Computed values

formula  space group  case  method  remark  result
Cs2H4TeO6  C2/c  -  r²SCAN+rVV10  has imaginary modes  lowest phonon frequency ω_min (imaginary shown as negative) -34 1/cm; maximum phonon frequency 3225 1/cm
WMo3S8  P-6m2  -  r²SCAN+rVV10 and r²SCAN  -  ν of the strongest IR band 384 1/cm; integrated intensity of the strongest infrared absorption band 79.5 km/mol; ΣI_IR 144 km/mol; max. polar LO freq. 473 1/cm
Ag2ZnSnS4  I-42m  -  r2SCAN  -  temperature derivative of the energy gap at 300 K -0.03 meV/K; zero-point renormalization of the band gap -72 meV; band gap renormalization at 300 K -51 meV; change in band gap from 0 to 300 K 21 meV; directionally averaged high-frequency permittivity 6.90
AgAuP3  C2/m  -  r2SCAN  By 300 K the gap moves by over half of itself, which is too much for a theory of second order  average total dielectric constant (electronic + ionic) 16.0; average polar optical phonon energy ħω_po 8 meV; mean phonon energy 28 meV
defect chalcopyrite ZnIn2Se4  -  -  r²SCAN + spin-orbit coupling  -  intrinsic conductivity normalised by the relaxation time τ at 900 K 0.00089 ×10¹⁸ per Ω m s
SnB2O3F2  P31m  -  r2SCAN  signs depend on the cell's orientation  d11 -1.2 pC/N; d15 22.3 pC/N; d31 1.5 pC/N; d33 23.0 pC/N
CsAu3Se2  P-3m1  -  r²SCAN+rVV10  -  rms atomic displacement of cesium per Cartesian direction at 0 K 0.053 Å; rms atomic displacement of gold per Cartesian direction at 0 K 0.046 Å; rms atomic displacement of selenium per Cartesian direction at 0 K 0.048 Å
CaBi4O9  P2/c  electrons as charge carriers  HSE06 + spin-orbit coupling  -  Seebeck coefficient at 600 K and a carrier concentration of 1e+18 cm⁻³ -630 μV/K; Seebeck coefficient at 600 K and a carrier concentration of 1e+19 cm⁻³ -432 μV/K; Seebeck coefficient at 600 K and a carrier concentration of 1e+20 cm⁻³ -241 μV/K; Seebeck coefficient at 600 K and a carrier concentration of 1e+21 cm⁻³ -96 μV/K
Ca2MgAs2  Cmc21  electrons as charge carriers  r²SCAN + spin-orbit coupling  -  max. power factor/τ (Seebeck magnitude ≥ 100 μV/K, T = 300 K) 4.2 ×10¹⁰ W/(m K² s); max. power factor/τ (Seebeck magnitude ≥ 100 μV/K, T = 600 K) 12 ×10¹⁰ W/(m K² s); max. power factor/τ (Seebeck magnitude ≥ 100 μV/K, T = 900 K) 26 ×10¹⁰ W/(m K² s)
BaAl4  I4/mmm  -  r2SCAN  -  energy below which phonons contribute half of the electrical resistivity at 77 K 12 meV
NbO2  C2  absolute temperature 300 K  r2SCAN  -  median MFP of heat-carrying phonons 28 nm; median group velocity v_g of the heat carriers 3.0 km/s; median lifetime of the phonons responsible for heat conduction 8.3 ps
Sc5Ru4Pd  P4/mmm  -  r2SCAN  -  plasma frequency 5.5 eV; rms Fermi velocity 0.60 ×10⁶ m/s; logarithmic average phonon frequency ω_log 18 meV; root-mean-square phonon energy ħω_2 weighted by electron–phonon coupling 21 meV; Eliashberg function moment 2∫ω α²F(ω) dω 100 meV²; phonon energy at 50% of the integrated e-ph coupling strength λ 18 meV
CaAl2SiO6  Cc  -  r2SCAN  signs depend on the cell's orientation  piezoelectric tensor component e31 0.01 C m⁻²; piezoelectric tensor component e32 0.12 C m⁻²; piezoelectric tensor component e33 0.31 C m⁻²; piezoelectric tensor component e35 0.06 C m⁻²
Y2Ge2O7  C2/m  electrons as charge carriers  r²SCAN + spin-orbit coupling  -  Seebeck coefficient at 600 K and a carrier concentration of 1e+18 cm⁻³ -484 μV/K; Seebeck coefficient at 600 K and a carrier concentration of 1e+19 cm⁻³ -289 μV/K; Seebeck coefficient at 600 K and a carrier concentration of 1e+20 cm⁻³ -117 μV/K
Al3AsTe3  Cm  absolute temperature 600 K  r²SCAN+rVV10  -  lattice thermal conductivity along the a axis 2.5 W m⁻¹ K⁻¹; b-axis lattice thermal conductivity 5.4 W m⁻¹ K⁻¹; phonon thermal conductivity parallel to c 2.7 W m⁻¹ K⁻¹
BiAs3S6  P21/m  -  r²SCAN+rVV10  -  E_hull 59 meV/atom; crystal binding energy relative to isolated atoms 3.20 eV per atom; calculated density 4.58 g/cm³; formation enthalpy with spin-orbit coupling -0.151 eV per atom
LiAlTe2  I-42d  -  r²SCAN+rVV10 and r²SCAN  -  elastic stiffness constant C11 45.0 GPa; elastic stiffness constant C12 20.9 GPa; elastic stiffness constant C13 28.2 GPa; elastic stiffness constant C33 44.1 GPa; elastic stiffness constant C44 21.9 GPa; elastic stiffness constant C66 15.5 GPa
Li4SrP2  R-3m  -  r2SCAN  -  constant-volume specific heat (Cv, 298 K) 0.840 J/g·K
BaLa2Se4  Pnma  -  r²SCAN+rVV10  -  rms displacement of Se along the a axis at 298 K 0.104 Å; square root of the b-axis mean-square displacement of Se at 298 K 0.098 Å; u_rms,∥c(Se, 298 K) 0.102 Å
CoMoO3(SeO3)·H2O  P-1  -  r²SCAN+U  -  rms atomic displacement of cobalt per Cartesian direction at 298 K 0.091 Å; rms atomic displacement of molybdenum per Cartesian direction at 298 K 0.074 Å; rms atomic displacement of hydrogen per Cartesian direction at 298 K 0.169 Å; rms atomic displacement of selenium per Cartesian direction at 298 K 0.086 Å; rms atomic displacement of oxygen per Cartesian direction at 298 K 0.116 Å
Mo3Al8  C2/m  electrons as charge carriers  r²SCAN + spin-orbit coupling  The undoped crystal's own electrons and holes change the coefficient by 10 μV/K or more up to 10²⁰ per cm³ at 300 K, up to 10²⁰ at 600 K and up to 10²⁰ at 900 K, and the second set's often at heavier doping and lower temperature too. Those values hang on the overlap, and on giving electrons and holes the same relaxation time. HSE06 gives these bands a gap of 0.18 eV  Seebeck coefficient at 900 K and a carrier concentration of 1e+18 cm⁻³ -58 μV/K; Seebeck coefficient at 900 K and a carrier concentration of 1e+19 cm⁻³ -60 μV/K; Seebeck coefficient at 900 K and a carrier concentration of 1e+20 cm⁻³ -73 μV/K; Seebeck coefficient at 900 K and a carrier concentration of 1e+21 cm⁻³ -63 μV/K
Hf3ZrO8  P1  -  r2SCAN  -  temperature derivative of the energy gap at 300 K -0.70 meV/K; zero-point renormalization of the band gap -526 meV; band gap renormalization at 300 K -634 meV; change in band gap from 0 to 300 K -108 meV; directionally averaged high-frequency permittivity 4.80
Nd2HgO4  C2/m  holes  r²SCAN + spin-orbit coupling  -  maximum PF/τ at 300 K 13 ×10¹⁰ W/(m K² s); maximum PF/τ at 600 K 13 ×10¹⁰ W/(m K² s); maximum PF/τ at 900 K 14 ×10¹⁰ W/(m K² s)
Na4Ni(P2O7)F2  Imma  -  r²SCAN+U  has imaginary modes  lowest phonon frequency ω_min (imaginary shown as negative) -86 1/cm; maximum phonon frequency 1216 1/cm; highest longitudinal-optic mode frequency at the Brillouin zone centre 1213 1/cm